{"compound": "Bi2MgMnO6", "space_group": "P21/c", "method": "r²SCAN+U", "m_e* (DOS) [m0]": 1.0, "300 K effective density of conduction-band states N_C [per cm³]": 2.5e+19, "splitting between the lowest CB and the next like-spin CB [eV]": 0.32, "effective mass (holes) [m0]": 1.4, "hole DOS effective mass [m0]": 1.6, "N_v at 300 K [per cm³]": 5.3e+19}
{"compound": "monoclinic Cl2Pb3Te2", "space_group": "C2/m", "method": "r²SCAN+rVV10", "m_e* (DOS) [m0]": 0.34, "300 K effective density of conduction-band states N_C [per cm³]": 5e+18, "energy of the next conduction band above the lowest one [eV]": 0.43, "effective mass (holes) [m0]": 0.39, "hole DOS effective mass [m0]": 0.83, "N_v at 300 K [per cm³]": 1.9e+19}
{"compound": "orthorhombic silver tin telluride Ag2SnTe3", "space_group": "Cmc21", "method": "r²SCAN+rVV10", "m_e* (DOS) [m0]": 0.061, "300 K effective density of conduction-band states N_C [per cm³]": 3.8e+17, "energy of the next conduction band above the lowest one [eV]": 0.45, "effective mass (holes) [m0]": 0.89, "hole DOS effective mass [m0]": 1.2, "N_v at 300 K [per cm³]": 3.2e+19}
{"compound": "rhombohedral cesium lead tantalum chloride Cs2PbTa6Cl18", "space_group": "R-3", "method": "DFT-r2SCAN", "m_e* (DOS) [m0]": 13, "300 K effective density of conduction-band states N_C [per cm³]": 1.2e+21, "energy of the next conduction band above the lowest one [eV]": 0.00, "effective mass (holes) [m0]": 9.5, "hole DOS effective mass [m0]": 5.4, "N_v at 300 K [per cm³]": 3.1e+20}
{"compound": "monoclinic potassium thallium ruthenium chloride KTlRuCl6", "space_group": "C2", "method": "r²SCAN+rVV10", "m_e* (DOS) [m0]": 10, "300 K effective density of conduction-band states N_C [per cm³]": 8.5e+20, "splitting between the lowest CB and the next like-spin CB [eV]": 0.00, "effective mass (holes) [m0]": 5.6, "hole DOS effective mass [m0]": 4.7, "N_v at 300 K [per cm³]": 2.6e+20}
{"compound": "FeAl2Se4", "space_group": "I-4", "method": "DFT-r2SCAN", "m_e* (DOS) [m0]": 4.8, "300 K effective density of conduction-band states N_C [per cm³]": 2.6e+20, "splitting between the lowest CB and the next like-spin CB [eV]": 0.25, "effective mass (holes) [m0]": 7.5, "hole DOS effective mass [m0]": 9.6, "N_v at 300 K [per cm³]": 7.5e+20}
{"compound": "Rb2Tl3PuO6", "space_group": "C2/m", "method": "DFT-r2SCAN", "m_e* (DOS) [m0]": 1.8, "300 K effective density of conduction-band states N_C [per cm³]": 5.9e+19, "splitting between the lowest CB and the next like-spin CB [eV]": 0.03, "energy separation to the opposite-spin conduction band minimum [eV]": 0.13, "effective mass (holes) [m0]": 1.2, "hole DOS effective mass [m0]": 1.2}
{"compound": "monoclinic thallium chromium uranium sulfide Tl2Cr2US6", "space_group": "C2/m", "method": "DFT-r2SCAN", "m_e* (DOS) [m0]": 1.7, "300 K effective density of conduction-band states N_C [per cm³]": 5.7e+19, "splitting between the lowest CB and the next like-spin CB [eV]": 0.07, "effective mass (holes) [m0]": 4.3, "hole DOS effective mass [m0]": 4.4, "N_v at 300 K [per cm³]": 2.3e+20}
{"compound": "RbAg3S2", "space_group": "C2/m", "method": "DFT-r2SCAN", "m_e* (DOS) [m0]": 0.25, "300 K effective density of conduction-band states N_C [per cm³]": 3.1e+18, "energy of the next conduction band above the lowest one [eV]": 1.25, "effective mass (holes) [m0]": 0.86, "hole DOS effective mass [m0]": 1.8, "N_v at 300 K [per cm³]": 5.9e+19}
{"compound": "orthorhombic francium beryllium telluride Fr2BeTe2", "space_group": "Ibam", "method": "r²SCAN+rVV10", "m_e* (DOS) [m0]": 0.22, "300 K effective density of conduction-band states N_C [per cm³]": 2.6e+18, "energy of the next conduction band above the lowest one [eV]": 0.62, "effective mass (holes) [m0]": 1.5, "hole DOS effective mass [m0]": 1.9, "N_v at 300 K [per cm³]": 6.6e+19}
{"compound": "BaGdFe2O5", "space_group": "Pmma", "method": "r²SCAN+U", "m_e* (DOS) [m0]": 1.3, "300 K effective density of conduction-band states N_C [per cm³]": 3.6e+19, "splitting between the lowest CB and the next like-spin CB [eV]": 0.32, "effective mass (holes) [m0]": 10, "hole DOS effective mass [m0]": 15, "N_v at 300 K [per cm³]": 1.4e+21}
{"compound": "trigonal mercury chromium oxide HgCr2O7", "space_group": "P32", "method": "r²SCAN+rVV10", "m_e* (DOS) [m0]": 7.0, "300 K effective density of conduction-band states N_C [per cm³]": 4.6e+20, "energy of the next conduction band above the lowest one [eV]": 0.08, "effective mass (holes) [m0]": 3.5, "hole DOS effective mass [m0]": 3.5, "N_v at 300 K [per cm³]": 1.7e+20}
{"compound": "Tb3NTe3", "space_group": "P21/c", "method": "r²SCAN+rVV10", "m_e* (DOS) [m0]": 1.6, "300 K effective density of conduction-band states N_C [per cm³]": 4.9e+19, "energy of the next conduction band above the lowest one [eV]": 0.09, "effective mass (holes) [m0]": 0.45, "hole DOS effective mass [m0]": 0.52, "N_v at 300 K [per cm³]": 9.5e+18}
{"compound": "rhombohedral potassium plutonium selenide KPuSe2", "space_group": "R-3m", "method": "r²SCAN+rVV10", "m_e* (DOS) [m0]": 15, "300 K effective density of conduction-band states N_C [per cm³]": 1.5e+21, "splitting between the lowest CB and the next like-spin CB [eV]": 0.04, "energy separation to the opposite-spin conduction band minimum [eV]": 1.15, "effective mass (holes) [m0]": 0.51, "hole DOS effective mass [m0]": 0.46}
{"compound": "monoclinic lanthanum gallium tantalum oxide La6Ga11TaO28", "space_group": "C2", "method": "DFT-r2SCAN", "m_e* (DOS) [m0]": 0.52, "300 K effective density of conduction-band states N_C [per cm³]": 9.4e+18, "energy of the next conduction band above the lowest one [eV]": 0.51, "effective mass (holes) [m0]": 11, "hole DOS effective mass [m0]": 10, "N_v at 300 K [per cm³]": 8.3e+20}
{"compound": "monoclinic Cl2Cu2O6Se2Sr", "space_group": "P21", "method": "DFT-r2SCAN", "m_e* (DOS) [m0]": 4.1, "300 K effective density of conduction-band states N_C [per cm³]": 2.1e+20, "splitting between the lowest CB and the next like-spin CB [eV]": 0.11, "energy separation to the opposite-spin conduction band minimum [eV]": 0.11, "effective mass (holes) [m0]": 16, "hole DOS effective mass [m0]": 8.4}